At the r2SCAN with half a core hole level, an O atom (neighbours Ga at 1.85 Å (which has 4 O), Ga at 1.88 Å (4 O), Ga at 1.92 Å (4 O); 2.38 Å from the defect) at an O vacancy (charge +2; the missing O was bonded to 3 Ga; nearest metals Ga at 2.4 Å, Ga at 2.4 Å, Ga at 3.0 Å, Ga at 3.2 Å and Ga at 3.5 Å) in glassy Ga2O3 (remark: such values missed their lab check; a learned potential made the glass; includes a lasting rearrangement of the glass) shows a shift in the O K-edge absorption threshold with respect to the same atom without the defect of 0.01 eV and an E_centroid(with defect) − E_centroid(without defect) for the same atom's O K-edge absorption of -0.47 eV.
According to r2SCAN with half a core hole, the O atom (of those within 4 Å) whose 1s level changes most at an O vacancy (charge 0) in glassy InGaZnO4 (remark: such values missed their lab check; a learned potential made the glass; some sites may ionize in a larger cell; some sites include a lasting rearrangement of the glass) has a change in onset energy of an atom's O K-edge absorption on introducing the defect, highest of 64 sites of 0.44 eV, a standard deviation (1σ) of the O K-edge absorption onset shift over 64 sites of 0.39 eV, a shift in the O K-edge absorption threshold from that of the same atom with no defect, average of the 3 sites with bonds to 2 gallium and 1 zinc atoms of -0.31 eV, a shift in the O K-edge absorption threshold from that of the same atom with no defect, average of the 6 sites with bonds to 1 gallium and 2 zinc atoms of -0.29 eV, a shift in the O K-edge absorption threshold from that of the same atom with no defect, average of the 6 sites with bonds to 2 indium and 1 gallium atoms of -0.30 eV and a shift of the onset of the O K-edge absorption (relative to the same atom without the defect, mean over the 8 sites where it's bonded to 2 In, 1 Ga and 1 Zn) of -0.36 eV.
At the LAK with a full core hole on r2SCAN geometries level, an O atom (of a hydroxyl; neighbours In at 2.17 Å (which has 6 O), In at 2.25 Å (6 O), In at 2.29 Å (6 O); H at 0.967 Å; 0.97 Å from the defect) at interstitial H (charge +1; as a hydroxyl; nearest metals In at 2.7 Å, In at 2.7 Å, In at 2.8 Å, In at 3.2 Å and Ga at 3.4 Å) in amorphous 2:1:1 indium-gallium-zinc oxide (remark: such values missed their lab check; a learned potential made the glass) shows a shift in the O K-edge absorption threshold with respect to the same atom without the defect of 2.08 eV and an E_centroid(with defect) − E_centroid(without defect) for the same atom's O K-edge absorption of 1.17 eV.
According to r2SCAN with half a core hole, an O atom (of a hydroxyl; neighbours Zn at 2.02 Å (which has 5 O), Zn at 2.19 Å (4 O), In at 2.21 Å (5 O); H at 0.978 Å; 0.98 Å from the defect) at interstitial H (charge +1; as a hydroxyl; nearest metals Zn at 2.3 Å, Ga at 2.5 Å, In at 2.7 Å, Zn at 2.8 Å and Ga at 3.0 Å) in amorphous In-Ga-Zn oxide (In:Ga:Zn = 1:2:1) (remark: such values missed their lab check; a learned potential made the glass; includes a lasting rearrangement of the glass) has a shift in the O K-edge absorption threshold with respect to the same atom without the defect of 1.98 eV and an E_centroid(with defect) − E_centroid(without defect) for the same atom's O K-edge absorption of 1.21 eV.
According to r2SCAN with half a core hole, an O atom (neighbours Zn at 2.00 Å (which has 4 O), In at 2.17 Å (5 O), In at 2.27 Å (5 O), In at 2.28 Å (5 O); 2.82 Å from the defect) at an O vacancy (charge +2; the missing O was bonded to 1 In, 1 Ga and 2 Zn; nearest metals Zn at 1.8 Å, In at 2.3 Å, Zn at 2.5 Å, Zn at 3.0 Å and Ga at 3.1 Å) in amorphous 1:1:2 indium-gallium-zinc oxide (remark: such values missed their lab check; a learned potential made the glass; includes a lasting rearrangement of the glass) has a shift in the O K-edge absorption threshold with respect to the same atom without the defect of 0.01 eV and an E_centroid(with defect) − E_centroid(without defect) for the same atom's O K-edge absorption of -0.11 eV.
At the r2SCAN with half a core hole level, an O atom (neighbours Zn at 1.98 Å (which has 5 O), In at 2.19 Å (5 O), In at 2.24 Å (6 O), In at 2.37 Å (6 O); 2.38 Å from the defect) at an O vacancy (charge +2; the missing O was bonded to 2 In and 1 Zn; nearest metals In at 2.1 Å, Zn at 2.2 Å, In at 2.6 Å, In at 3.3 Å and In at 3.4 Å) in amorphous 10:1:1 indium-gallium-zinc oxide (remark: such values missed their lab check; a learned potential made the glass) shows a shift in the O K-edge absorption threshold with respect to the same atom without the defect of 0.13 eV and an E_centroid(with defect) − E_centroid(without defect) for the same atom's O K-edge absorption of -0.26 eV.
According to r2SCAN with half a core hole, an O atom (neighbours Ga at 1.84 Å (which has 4 O), Ga at 1.92 Å (4 O), In at 2.09 Å (5 O); 2.4 Å from the defect) at an O vacancy (charge +2; the missing O was bonded to 2 In and 1 Ga; nearest metals In at 2.2 Å, In at 2.2 Å, Ga at 2.3 Å, Ga at 3.5 Å and Ga at 3.5 Å) in amorphous oxide of In and Ga in the atomic ratio 1:1 (remark: such values missed their lab check; a learned potential made the glass) has a shift in the O K-edge absorption threshold with respect to the same atom without the defect of -1.17 eV and an E_centroid(with defect) − E_centroid(without defect) for the same atom's O K-edge absorption of -0.25 eV.
At the r2SCAN with half a core hole level, an O atom (neighbours In at 2.08 Å (which has 6 O), In at 2.17 Å (5 O), In at 2.18 Å (4 O); 2.82 Å from the defect) at an O vacancy (charge 0; the missing O was bonded to 3 In; nearest metals In at 1.9 Å, In at 1.9 Å, In at 2.0 Å, Ga at 3.5 Å and In at 3.8 Å) in amorphous 3:1:1 indium-gallium-zinc oxide (remark: such values missed their lab check; a learned potential made the glass) shows a shift in the O K-edge absorption threshold with respect to the same atom without the defect of -0.83 eV and an E_centroid(with defect) − E_centroid(without defect) for the same atom's O K-edge absorption of -0.19 eV.
According to LAK with a full core hole on r2SCAN geometries, an O atom (neighbours Zn at 2.00 Å (which has 3 O), In at 2.09 Å (5 O), Zn at 2.17 Å (5 O), Zn at 2.19 Å (4 O); 2.9 Å from the defect) at an O vacancy (charge 0; the missing O was bonded to 2 In and 2 Zn; nearest metals In at 1.6 Å, Zn at 1.8 Å, Zn at 2.1 Å, In at 2.3 Å and Ga at 3.7 Å) in amorphous 5:1:6 indium-gallium-zinc oxide (remark: such values missed their lab check; a learned potential made the glass) has a shift in the O K-edge absorption threshold with respect to the same atom without the defect of -0.46 eV and an E_centroid(with defect) − E_centroid(without defect) for the same atom's O K-edge absorption of 0.11 eV.
According to r2SCAN with a full core hole, an O atom (of a hydroxyl; neighbours In at 2.23 Å (which has 5 O), In at 2.26 Å (6 O), In at 2.31 Å (5 O); H at 0.995 Å; 1.0 Å from the defect) at interstitial H (charge +1; as a hydroxyl; nearest metals In at 2.6 Å, In at 2.6 Å, In at 2.7 Å, Ga at 2.8 Å and In at 3.0 Å) in amorphous 4:2:3 indium-gallium-zinc oxide (remark: such values missed their lab check; a learned potential made the glass) has a shift in the O K-edge absorption threshold with respect to the same atom without the defect of 2.00 eV and an E_centroid(with defect) − E_centroid(without defect) for the same atom's O K-edge absorption of 0.86 eV.
At the LAK with a full core hole on r2SCAN geometries level, an O atom (neighbours Zn at 1.90 Å (which has 4 O), Zn at 1.96 Å (4 O), In at 2.18 Å (5 O), In at 2.44 Å (6 O); 1.56 Å from the defect) at an O vacancy (charge +2; the missing O was bonded to 3 In and 2 Zn; nearest metals In at 2.0 Å, In at 2.4 Å, Zn at 2.5 Å, Zn at 2.7 Å and In at 2.7 Å) in amorphous oxide of In and Zn in the atomic ratio 1:1 (remark: such values missed their lab check; a learned potential made the glass) shows a shift in the O K-edge absorption threshold with respect to the same atom without the defect of -0.55 eV and an E_centroid(with defect) − E_centroid(without defect) for the same atom's O K-edge absorption of -0.11 eV.
According to LAK with a full core hole on r2SCAN geometries, an O atom (neighbours Ga at 1.94 Å (which has 4 O), Ga at 1.94 Å (4 O), Zn at 2.11 Å (4 O), In at 2.24 Å (5 O); 3.72 Å from the defect) at an O vacancy (charge +2; the missing O was bonded to 2 In, 1 Ga and 1 Zn; nearest metals Ga at 2.1 Å, In at 2.3 Å, Zn at 2.5 Å, In at 2.7 Å and Ga at 3.6 Å) in amorphous 1:3:2 indium-gallium-zinc oxide (remark: such values missed their lab check; a learned potential made the glass; includes a lasting rearrangement of the glass) has a shift in the O K-edge absorption threshold with respect to the same atom without the defect of 0.72 eV and an E_centroid(with defect) − E_centroid(without defect) for the same atom's O K-edge absorption of -0.07 eV.
According to r2SCAN with a full core hole, an O atom (of a hydroxyl; neighbours Zn at 1.96 Å (which has 4 O), Zn at 2.10 Å (5 O), Zn at 2.13 Å (4 O); H at 0.981 Å; 0.98 Å from the defect) at interstitial H (charge +1; as a hydroxyl; nearest metals Zn at 2.5 Å, Zn at 2.5 Å, Zn at 2.6 Å, Zn at 2.6 Å and Zn at 2.6 Å) in amorphous oxide of In and Zn in the atomic ratio 1:3 (remark: such values missed their lab check; a learned potential made the glass; includes a lasting rearrangement of the glass) has a shift in the O K-edge absorption threshold with respect to the same atom without the defect of 1.94 eV and an E_centroid(with defect) − E_centroid(without defect) for the same atom's O K-edge absorption of 0.94 eV.
According to r2SCAN with half a core hole, an O atom (of a hydroxyl; neighbours Ga at 1.92 Å (which has 5 O), Zn at 2.00 Å (4 O); H at 0.995 Å; 1.0 Å from the defect) at interstitial H (charge +1; as a hydroxyl; nearest metals Ga at 2.3 Å, Zn at 2.5 Å, Zn at 2.9 Å, In at 3.0 Å and In at 3.1 Å) in amorphous 2:2:1 indium-gallium-zinc oxide (remark: such values missed their lab check; a learned potential made the glass) has a shift in the O K-edge absorption threshold with respect to the same atom without the defect of 1.93 eV and an E_centroid(with defect) − E_centroid(without defect) for the same atom's O K-edge absorption of 1.22 eV.
At the r2SCAN with a full core hole level, an O atom (neighbours In at 2.13 Å (which has 5 O), In at 2.24 Å (5 O), In at 2.29 Å (5 O), In at 2.52 Å (6 O); 2.71 Å from the defect) at an O vacancy (charge +2; the missing O was bonded to 3 In; nearest metals In at 2.2 Å, In at 2.4 Å, In at 2.6 Å, In at 3.2 Å and In at 3.6 Å) in glassy In2O3 (remark: such values missed their lab check; a learned potential made the glass) shows a shift in the O K-edge absorption threshold with respect to the same atom without the defect of 0.13 eV and an E_centroid(with defect) − E_centroid(without defect) for the same atom's O K-edge absorption of 0.14 eV.
At the r2SCAN with half a core hole level, an O atom (of a hydroxyl; neighbours Zn at 2.03 Å (which has 5 O), Zn at 2.10 Å (4 O), In at 2.23 Å (5 O); H at 0.976 Å; 0.98 Å from the defect) at interstitial H (charge +1; as a hydroxyl; nearest metals Zn at 2.5 Å, Zn at 2.6 Å, In at 2.8 Å, Zn at 2.9 Å and Zn at 3.0 Å) in amorphous 2:1:2 indium-gallium-zinc oxide (remark: such values missed their lab check; a learned potential made the glass) shows a shift in the O K-edge absorption threshold with respect to the same atom without the defect of 2.62 eV and an E_centroid(with defect) − E_centroid(without defect) for the same atom's O K-edge absorption of 1.30 eV.
According to LAK with a full core hole on r2SCAN geometries, an O atom (neighbours Ga at 1.87 Å (which has 4 O), Zn at 1.88 Å (3 O), Zn at 1.91 Å (4 O); 2.86 Å from the defect) at an O vacancy (charge +2; the missing O was bonded to 2 In and 2 Zn; nearest metals In at 2.4 Å, Zn at 2.5 Å, Zn at 2.5 Å, In at 2.7 Å and Zn at 3.0 Å) in amorphous In-Ga-Zn oxide (In:Ga:Zn = 5:1:3) (remark: such values missed their lab check; a learned potential made the glass) has a shift in the O K-edge absorption threshold with respect to the same atom without the defect of -0.23 eV and an E_centroid(with defect) − E_centroid(without defect) for the same atom's O K-edge absorption of -0.01 eV.
At the LAK with a full core hole on r2SCAN geometries level, an O atom (neighbours Ga at 1.90 Å (which has 4 O), Zn at 2.02 Å (5 O), Zn at 2.07 Å (4 O), Zn at 2.10 Å (5 O); 3.96 Å from the defect) at an O vacancy (charge 0; the missing O was bonded to 1 In, 1 Ga and 1 Zn; nearest metals Ga at 1.4 Å, Zn at 1.5 Å, In at 2.8 Å, Ga at 3.3 Å and Zn at 3.5 Å) in amorphous 1:1:4 indium-gallium-zinc oxide (remark: such values missed their lab check; a learned potential made the glass) shows a shift in the O K-edge absorption threshold with respect to the same atom without the defect of -0.24 eV and an E_centroid(with defect) − E_centroid(without defect) for the same atom's O K-edge absorption of -0.19 eV.
According to r2SCAN with a full core hole, a hydroxyl's O at interstitial H (charge +1) in amorphous 1:3:6 indium-gallium-zinc oxide (remark: such values missed their lab check; a learned potential made the glass; some sites aren't minima in HSE06; some sites include a lasting rearrangement of the glass) has a shift in the O K-edge absorption threshold from that of the same atom with no defect, average of the 3 sites with bonds to 1 gallium and 1 zinc atoms of 1.68 eV, a shift in the O K-edge absorption threshold from that of the same atom with no defect, average of the 3 sites with bonds to 1 indium and 2 zinc atoms of 1.62 eV, a shift of the onset of the O K-edge absorption (relative to the same atom without the defect, mean over the 3 sites where it's bonded to 3 Zn) of 1.83 eV, an O K-edge absorption centroid shift relative to the same atom without the defect, averaged over 15 sites of 0.88 eV, a shift in the centre of gravity of the O K-edge absorption with respect to the same atom in the absence of the defect, minimum across 15 sites of 0.57 eV and a defect-induced shift of the O K-edge XAS centroid for the same atom (highest of 15 sites) of 1.16 eV.
At the LAK with a full core hole on r2SCAN geometries level, an O atom (neighbours In at 2.09 Å (which has 5 O), In at 2.18 Å (5 O), In at 2.27 Å (5 O), In at 2.41 Å (5 O); 2.61 Å from the defect) at an O vacancy (charge 0; the missing O was bonded to 2 In and 1 Ga; nearest metals In at 1.6 Å, In at 1.8 Å, Ga at 2.8 Å, In at 3.2 Å and In at 3.9 Å) in amorphous 4:1:1 indium-gallium-zinc oxide (remark: such values missed their lab check; a learned potential made the glass; includes a lasting rearrangement of the glass) shows a shift in the O K-edge absorption threshold with respect to the same atom without the defect of -0.17 eV and an E_centroid(with defect) − E_centroid(without defect) for the same atom's O K-edge absorption of -0.29 eV.